DFT results

| Crystal | Symmetry | System | Functional | Average surface formation energy [J/m²] | Half the trace of the mean surface stress tensor (tensile positive) [N/m] |
|---|---|---|---|---|---|
| (101)-oriented α-WB surface | I4₁/amd, #141 | top layer half a layer of B, then B and, on the other side, top layer half a layer of B, then W and B | r2SCAN meta-GGA | 3.60 | 3.4 |